Simulation summary

In3Al3PAs5 (Cm) (-3% uniaxial strain along [001]) was studied in PBEsol, where its longest distance from In to its first shell of neighbours equals 2.633 Å and its mean transverse strain equals 0.816 %.
GaAl2In3P3As3 (Cm) (-1% uniaxial strain along [001]) was studied in PBEsol, where its longest distance from In to its first shell of neighbours equals 2.622 Å and its mean transverse strain equals 0.273 %.
In4BrClI2 (Cm) (at 1.5 GPa) was studied in PBEsol, where its longest distance from In to its first shell of neighbours equals 3.642 Å and its change in volume equals -5.865 %.
monoclinic GaInO3 (-0.8% biaxial strain in the (001) plane) was studied in PBEsol, where its longest distance from In to its first shell of neighbours equals 2.232 Å and its strain normal to the (001) plane equals 0.586 %.
GaIn4P5 (Cm) (+3% biaxial strain in the (010) plane) was studied in LDA, where its longest distance from In to its first shell of neighbours equals 2.589 Å and its strain normal to the (010) plane equals -1.835 %.
VInCd2O6 (C2/m) (-1% uniaxial strain along [001]) was studied in PBEsol, where its longest distance from In to its first shell of neighbours equals 2.210 Å and its mean transverse strain equals 0.388 %.
InCl (Cmcm) (-1.2% uniaxial strain along [010]) was studied in PBEsol, where its longest distance from In to its first shell of neighbours equals 3.335 Å and its mean transverse strain equals 0.334 %.
In3AlN4 (Pc) (-1% biaxial strain in the (001) plane) was studied in r2SCAN, where its longest distance from In to its first shell of neighbours equals 2.220 Å and its strain normal to the (001) plane equals 0.847 %.
In2Ca2O5 (Ima2) (-1% biaxial strain in the (001) plane) was studied in PBE, where its longest distance from In to its first shell of neighbours equals 2.265 Å and its strain normal to the (001) plane equals 0.688 %.
Within PBEsol, GaInTe2 (I222) is found to have a longest distance from In to its first shell of neighbours of 3.461 Å.
In2Ga3Al3N8 (Cm) (+1% uniaxial strain along [001]) was studied in PBE, where its longest distance from In to its first shell of neighbours equals 2.159 Å and its mean transverse strain equals -0.260 %.
Ga2In2SeTe3 (Fmm2) was studied in r2SCAN, where its longest distance from In to its first shell of neighbours equals 2.837 Å.
AlGa2InO6 (Cm) (+1% biaxial strain in the (001) plane) was studied in PBEsol, where its longest distance from In to its first shell of neighbours equals 2.221 Å and its strain normal to the (001) plane equals -0.632 %.
Cu7InO4 (C2/m) (-1% uniaxial strain along [001]) was studied in PBE, where its longest distance from In to its first shell of neighbours equals 2.532 Å and its mean transverse strain equals 0.482 %.
Within PBE, GaIn5P2Sb4 (Cm) (-1% biaxial strain in the (001) plane) is found to have a longest distance from In to its first shell of neighbours of 2.872 Å and a strain normal to the (001) plane of 0.621 %.
Within PBE, InGaSe2 (I222) (-1% biaxial strain in the (001) plane) is found to have a longest distance from In to its first shell of neighbours of 3.418 Å and a strain normal to the (001) plane of 0.822 %.
Within LDA, InSc3YN5 (Cm) (+1.2% uniaxial strain along [010]) is found to have a longest distance from In to its first shell of neighbours of 2.404 Å and a mean transverse strain of -0.255 %.
In6P5As (Pm) (+1% biaxial strain in the (001) plane) was studied in PBEsol, where its longest distance from In to its first shell of neighbours equals 2.624 Å and its strain normal to the (001) plane equals -0.596 %.
thortveitite-type In2Ge2O7 (+1.6% uniaxial strain along [100]) was studied in PBE, where its longest distance from In to its first shell of neighbours equals 2.282 Å and its mean transverse strain equals -0.568 %.
Within PBE, GaIn3PSb3 (Pmm2) (+3.6% uniaxial strain along [001]) is found to have a longest distance from In to its first shell of neighbours of 2.852 Å and a mean transverse strain of -1.145 %.